r²SCAN gives terbium trialuminide (TbAl3) (R-3m) a spin polarisation of the current, negative for the minority spin of 0.00 %, a lowest plasma frequency of any direction of 4.16 eV, a highest plasma frequency of any direction of 4.30 eV, a resistivity times mean free path of 19.2 10⁻¹⁶ Ω m², a resistivity times mean free path, along the best axis of 18.9 10⁻¹⁶ Ω m² and a resistivity times mean free path, along the worst axis of 19.4 10⁻¹⁶ Ω m².
r²SCAN gives FeNi3Be2 (P4/mmm) a spin polarisation of the current, negative for the minority spin of 43 %, a lowest plasma frequency of any direction of 5.79 eV, a highest plasma frequency of any direction of 6.10 eV, a resistivity times mean free path of 9.8 10⁻¹⁶ Ω m², a resistivity times mean free path, along the best axis of 9.7 10⁻¹⁶ Ω m² and a resistivity times mean free path, along the worst axis of 10.1 10⁻¹⁶ Ω m².
r²SCAN predicts that ThCu2Al5 (Immm) has a spin polarisation of the current, negative for the minority spin of 0.00 %, a lowest plasma frequency of any direction of 4.09 eV, a highest plasma frequency of any direction of 4.45 eV, a resistivity times mean free path of 17.3 10⁻¹⁶ Ω m², a resistivity times mean free path, along the best axis of 16.4 10⁻¹⁶ Ω m² and a resistivity times mean free path, along the worst axis of 18.9 10⁻¹⁶ Ω m².
r²SCAN predicts that OsAl6 (Cmcm) has a spin polarisation of the current, negative for the minority spin of 0.00 %, a lowest plasma frequency of any direction of 1.84 eV, a highest plasma frequency of any direction of 4.15 eV, a resistivity times mean free path of 26.0 10⁻¹⁶ Ω m², a resistivity times mean free path, along the best axis of 17.2 10⁻¹⁶ Ω m² and a resistivity times mean free path, along the worst axis of 63.8 10⁻¹⁶ Ω m².
r²SCAN predicts that B2 ScRh (Pm-3m) has a spin polarisation of the current, negative for the minority spin of 0.00 %, a lowest plasma frequency of any direction of 4.55 eV, a highest plasma frequency of any direction of 4.55 eV, a resistivity times mean free path of 17.4 10⁻¹⁶ Ω m², a resistivity times mean free path, along the best axis of 17.4 10⁻¹⁶ Ω m² and a resistivity times mean free path, along the worst axis of 17.4 10⁻¹⁶ Ω m².
r²SCAN predicts that TcAl6 (Cmcm) has a spin polarisation of the current, negative for the minority spin of 0.00 %, a lowest plasma frequency of any direction of 2.49 eV, a highest plasma frequency of any direction of 3.72 eV, a resistivity times mean free path of 27.5 10⁻¹⁶ Ω m², a resistivity times mean free path, along the best axis of 22.4 10⁻¹⁶ Ω m² and a resistivity times mean free path, along the worst axis of 46.7 10⁻¹⁶ Ω m².
r²SCAN predicts that Fe9Co7 (Pm-3m) has a spin polarisation of the current, negative for the minority spin of 89 %, a lowest plasma frequency of any direction of 6.38 eV, a highest plasma frequency of any direction of 6.38 eV, a resistivity times mean free path of 12.7 10⁻¹⁶ Ω m², a resistivity times mean free path, along the best axis of 12.7 10⁻¹⁶ Ω m² and a resistivity times mean free path, along the worst axis of 12.7 10⁻¹⁶ Ω m².
r²SCAN gives CeIrSi (P213) a spin polarisation of the current, negative for the minority spin of 0.00 %, a lowest plasma frequency of any direction of 1.75 eV, a highest plasma frequency of any direction of 1.75 eV, a resistivity times mean free path of 40.1 10⁻¹⁶ Ω m², a resistivity times mean free path, along the best axis of 40.1 10⁻¹⁶ Ω m² and a resistivity times mean free path, along the worst axis of 40.1 10⁻¹⁶ Ω m².
r²SCAN+rVV10 gives Sm2Rh2Cu (Immm) a spin polarisation of the current, negative for the minority spin of 0.00 %, a root-mean-square Fermi velocity of 4.75 10⁵ m/s, a lowest plasma frequency of any direction of 3.57 eV, a resistivity times mean free path of 15.1 10⁻¹⁶ Ω m², a resistivity times mean free path, along the best axis of 11.7 10⁻¹⁶ Ω m² and a resistivity times mean free path, along the worst axis of 20.0 10⁻¹⁶ Ω m².
r²SCAN predicts that D022 vanadium trialuminide (I4/mmm) has a spin polarisation of the current, negative for the minority spin of 0.00 %, a lowest plasma frequency of any direction of 1.10 eV, a highest plasma frequency of any direction of 1.31 eV, a resistivity times mean free path of 90.3 10⁻¹⁶ Ω m², a resistivity times mean free path, along the best axis of 66.1 10⁻¹⁶ Ω m² and a resistivity times mean free path, along the worst axis of 110.6 10⁻¹⁶ Ω m².
r²SCAN gives orthorhombic TiNiSi (Pnma) a spin polarisation of the current, negative for the minority spin of 0.00 %, a lowest plasma frequency of any direction of 0.88 eV, a highest plasma frequency of any direction of 1.23 eV, a resistivity times mean free path of 110.9 10⁻¹⁶ Ω m², a resistivity times mean free path, along the best axis of 81.3 10⁻¹⁶ Ω m² and a resistivity times mean free path, along the worst axis of 138.8 10⁻¹⁶ Ω m².
r²SCAN predicts that Rh5Al2Si (Pbam) has a spin polarisation of the current, negative for the minority spin of 0.00 %, a lowest plasma frequency of any direction of 2.15 eV, a highest plasma frequency of any direction of 3.46 eV, a resistivity times mean free path of 23.4 10⁻¹⁶ Ω m², a resistivity times mean free path, along the best axis of 15.0 10⁻¹⁶ Ω m² and a resistivity times mean free path, along the worst axis of 33.8 10⁻¹⁶ Ω m².
r²SCAN gives Hf2NiAl8 (P4/mmm) a spin polarisation of the current, negative for the minority spin of 0.00 %, a lowest plasma frequency of any direction of 3.30 eV, a highest plasma frequency of any direction of 5.23 eV, a resistivity times mean free path of 14.9 10⁻¹⁶ Ω m², a resistivity times mean free path, along the best axis of 12.7 10⁻¹⁶ Ω m² and a resistivity times mean free path, along the worst axis of 22.7 10⁻¹⁶ Ω m².
r²SCAN predicts that FeCo2Al8 (Immm) has a spin polarisation of the current, negative for the minority spin of 0.00 %, a lowest plasma frequency of any direction of 2.13 eV, a highest plasma frequency of any direction of 3.75 eV, a resistivity times mean free path of 31.5 10⁻¹⁶ Ω m², a resistivity times mean free path, along the best axis of 18.4 10⁻¹⁶ Ω m² and a resistivity times mean free path, along the worst axis of 51.2 10⁻¹⁶ Ω m².
r²SCAN predicts that NiAl5 (I4/mcm) has a spin polarisation of the current, negative for the minority spin of 0.00 %, a lowest plasma frequency of any direction of 3.88 eV, a highest plasma frequency of any direction of 5.47 eV, a resistivity times mean free path of 18.6 10⁻¹⁶ Ω m², a resistivity times mean free path, along the best axis of 13.0 10⁻¹⁶ Ω m² and a resistivity times mean free path, along the worst axis of 23.8 10⁻¹⁶ Ω m².
r²SCAN predicts that cubic Laves phase GdNi2 has a spin polarisation of the current, negative for the minority spin of 7 %, a lowest plasma frequency of any direction of 3.10 eV, a highest plasma frequency of any direction of 3.10 eV, a resistivity times mean free path of 20.5 10⁻¹⁶ Ω m², a resistivity times mean free path, along the best axis of 20.5 10⁻¹⁶ Ω m² and a resistivity times mean free path, along the worst axis of 20.5 10⁻¹⁶ Ω m².
r²SCAN gives ZrRh2Cu (P4/mmm) a spin polarisation of the current, negative for the minority spin of 0.00 %, a lowest plasma frequency of any direction of 3.75 eV, a highest plasma frequency of any direction of 4.61 eV, a resistivity times mean free path of 11.6 10⁻¹⁶ Ω m², a resistivity times mean free path, along the best axis of 9.9 10⁻¹⁶ Ω m² and a resistivity times mean free path, along the worst axis of 17.7 10⁻¹⁶ Ω m².
r²SCAN predicts that B2 YRh (Pm-3m) has a spin polarisation of the current, negative for the minority spin of 0.00 %, a lowest plasma frequency of any direction of 4.60 eV, a highest plasma frequency of any direction of 4.60 eV, a resistivity times mean free path of 14.8 10⁻¹⁶ Ω m², a resistivity times mean free path, along the best axis of 14.8 10⁻¹⁶ Ω m² and a resistivity times mean free path, along the worst axis of 14.8 10⁻¹⁶ Ω m².
r²SCAN predicts that Ca5Ni17Ge8 (Amm2) has a spin polarisation of the current, negative for the minority spin of 0.00 %, a lowest plasma frequency of any direction of 1.50 eV, a highest plasma frequency of any direction of 3.23 eV, a resistivity times mean free path of 22.5 10⁻¹⁶ Ω m², a resistivity times mean free path, along the best axis of 12.9 10⁻¹⁶ Ω m² and a resistivity times mean free path, along the worst axis of 52.9 10⁻¹⁶ Ω m².
r²SCAN gives VCo4Ga3 (I4/mmm) a spin polarisation of the current, negative for the minority spin of 0.00 %, a lowest plasma frequency of any direction of 1.21 eV, a highest plasma frequency of any direction of 4.21 eV, a resistivity times mean free path of 15.4 10⁻¹⁶ Ω m², a resistivity times mean free path, along the best axis of 11.0 10⁻¹⁶ Ω m² and a resistivity times mean free path, along the worst axis of 80.9 10⁻¹⁶ Ω m².
r²SCAN gives Ti2Ni3Ge (P63/mmc) a spin polarisation of the current, negative for the minority spin of -7 %, a lowest plasma frequency of any direction of 2.51 eV, a highest plasma frequency of any direction of 4.02 eV, a resistivity times mean free path of 13.6 10⁻¹⁶ Ω m², a resistivity times mean free path, along the best axis of 8.9 10⁻¹⁶ Ω m² and a resistivity times mean free path, along the worst axis of 18.4 10⁻¹⁶ Ω m².
r²SCAN predicts that UCr2Al20 (Fd-3m) has a spin polarisation of the current, negative for the minority spin of -17 %, a lowest plasma frequency of any direction of 2.76 eV, a highest plasma frequency of any direction of 2.76 eV, a resistivity times mean free path of 23.3 10⁻¹⁶ Ω m², a resistivity times mean free path, along the best axis of 23.3 10⁻¹⁶ Ω m² and a resistivity times mean free path, along the worst axis of 23.3 10⁻¹⁶ Ω m².
r²SCAN gives Rh4GaSi3 (R3) a spin polarisation of the current, negative for the minority spin of 0.00 %, a lowest plasma frequency of any direction of 3.01 eV, a highest plasma frequency of any direction of 3.09 eV, a resistivity times mean free path of 15.9 10⁻¹⁶ Ω m², a resistivity times mean free path, along the best axis of 15.3 10⁻¹⁶ Ω m² and a resistivity times mean free path, along the worst axis of 16.2 10⁻¹⁶ Ω m².
r²SCAN predicts that VRh (Cmmm) has a spin polarisation of the current, negative for the minority spin of 0.00 %, a lowest plasma frequency of any direction of 2.99 eV, a highest plasma frequency of any direction of 4.36 eV, a resistivity times mean free path of 16.5 10⁻¹⁶ Ω m², a resistivity times mean free path, along the best axis of 11.2 10⁻¹⁶ Ω m² and a resistivity times mean free path, along the worst axis of 22.3 10⁻¹⁶ Ω m².